DFT results

Compound & System & Functional & Result \\
\hline
gaseous [Cu(iPr-amd)]2 & name: (N,N'-diisopropylacetamidinato)copper dimer & ωB97M-V//ωB97X-D3(BJ) & copper 3d content of the orbital vacated by vertical electron removal 70 %; copper 4s content of the orbital vacated by vertical electron removal 15 %; nitrogen 2p content of the orbital vacated by vertical electron removal 10 %; √⟨r²⟩ of the orbital emptied upon vertical ionization 1.8 Å \\
gaseous Cu(dmap) & name: (1-dimethylamino-2-propoxo)copper & ωB97M-V//ωB97X-D3(BJ) & copper 3d content of the orbital vacated by vertical electron removal 40 %; oxygen 2p content of the orbital vacated by vertical electron removal 40 %; nitrogen 2p content of the orbital vacated by vertical electron removal 7 %; √⟨r²⟩ of the orbital emptied upon vertical ionization 1.6 Å \\